Simulation summary

| crystal | space group | case | functional | calculated band gap [eV] |
|---|---|---|---|---|
| Ga₃InSe₃Te | P3m1, no. 156 | -1.6% biaxial strain parallel to (0001) | PBE0@PBE | 2.0 |
| Al₄LaRh₆Y | P6/mmm, no. 191 | - | DFT-PBE | 0.0 |
| SrGaSnH | P3m1 | on the lattice of SrGaGeH | HSE06@PBE | 0.5 |
| Hf₂SSe₂Te | P3m1, no. 156 | +2.4% biaxial strain parallel to (0001) | LDA (VWN) | 0.0 |